r2SCAN + spin-orbit coupling run on HoAl3(BO3)4 (space group R32), electrons finished: thermoelectric power at room temperature and a carrier density of 1e+18 cm⁻³ = -702 μV/K, thermoelectric power at room temperature and a carrier density of 1e+19 cm⁻³ = -504 μV/K, thermoelectric power at room temperature and a carrier density of 1e+20 cm⁻³ = -307 μV/K, thermoelectric power at room temperature and a carrier density of 1e+21 cm⁻³ = -123 μV/K
HSE06 + spin-orbit coupling run on SnSiO3 (space group R-3), electrons finished: thermoelectric power at room temperature and a carrier density of 1e+18 cm⁻³ = -630 μV/K, thermoelectric power at room temperature and a carrier density of 1e+19 cm⁻³ = -431 μV/K, thermoelectric power at room temperature and a carrier density of 1e+20 cm⁻³ = -234 μV/K, thermoelectric power at room temperature and a carrier density of 1e+21 cm⁻³ = -58 μV/K
HSE06 + spin-orbit coupling run on CdC4N2H4Cl2 (space group C2/m), n-type conduction finished: thermoelectric power at room temperature and a carrier density of 1e+18 cm⁻³ = -565 μV/K, thermoelectric power at room temperature and a carrier density of 1e+19 cm⁻³ = -368 μV/K, thermoelectric power at room temperature and a carrier density of 1e+20 cm⁻³ = -182 μV/K, thermoelectric power at room temperature and a carrier density of 1e+21 cm⁻³ = -50 μV/K
r2SCAN + spin-orbit coupling run on gold oxide (Au2O3) (space group Fdd2), p-type transport (remark: The undoped crystal's own electrons and holes change the coefficient by 10 μV/K or more up to 10¹⁸ per cm³ at 900 K, and the second set's often at heavier doping and lower temperature too. Those values hang on the gap, and on giving electrons and holes the same relaxation time. r2SCAN usually makes a gap too narrow. HSE06 gives these bands a gap of 2.47 eV) finished: thermoelectric power at room temperature and a carrier density of 1e+18 cm⁻³ = 689 μV/K, thermoelectric power at room temperature and a carrier density of 1e+19 cm⁻³ = 491 μV/K, thermoelectric power at room temperature and a carrier density of 1e+20 cm⁻³ = 295 μV/K, thermoelectric power at room temperature and a carrier density of 1e+21 cm⁻³ = 121 μV/K
r2SCAN + spin-orbit coupling run on strontium tin telluride (Sr4SnTe5) (space group I4/mmm), n-type conduction (remark: The undoped crystal's own electrons and holes change the coefficient by 10 μV/K or more up to 10¹⁸ per cm³ at 900 K, and the second set's often at heavier doping and lower temperature too. Those values hang on the gap, and on giving electrons and holes the same relaxation time. r2SCAN usually makes a gap too narrow. HSE06 gives these bands a gap of 1.08 eV) finished: thermoelectric power at room temperature and a carrier density of 1e+18 cm⁻³ = -396 μV/K, thermoelectric power at room temperature and a carrier density of 1e+19 cm⁻³ = -201 μV/K, thermoelectric power at room temperature and a carrier density of 1e+20 cm⁻³ = -68 μV/K, thermoelectric power at room temperature and a carrier density of 1e+21 cm⁻³ = -34 μV/K
HSE06 + spin-orbit coupling run on monoclinic RuP4, n-type conduction finished: thermoelectric power at room temperature and a carrier density of 1e+18 cm⁻³ = -621 μV/K, thermoelectric power at room temperature and a carrier density of 1e+19 cm⁻³ = -425 μV/K, thermoelectric power at room temperature and a carrier density of 1e+20 cm⁻³ = -242 μV/K, thermoelectric power at room temperature and a carrier density of 1e+21 cm⁻³ = -90 μV/K
HSE06 + spin-orbit coupling run on Te2SO7 (space group Pmn21), p-type transport finished: thermoelectric power at room temperature and a carrier density of 1e+18 cm⁻³ = 613 μV/K, thermoelectric power at room temperature and a carrier density of 1e+19 cm⁻³ = 415 μV/K, thermoelectric power at room temperature and a carrier density of 1e+20 cm⁻³ = 223 μV/K, thermoelectric power at room temperature and a carrier density of 1e+21 cm⁻³ = 64 μV/K
r2SCAN + spin-orbit coupling run on SrTaF7 (space group P21/m), holes (remark: The holes are so heavy that they may hop rather than move in bands, which the calculation assumes) finished: thermoelectric power at room temperature and a carrier density of 1e+18 cm⁻³ = 709 μV/K, thermoelectric power at room temperature and a carrier density of 1e+19 cm⁻³ = 511 μV/K, thermoelectric power at room temperature and a carrier density of 1e+20 cm⁻³ = 316 μV/K, thermoelectric power at room temperature and a carrier density of 1e+21 cm⁻³ = 148 μV/K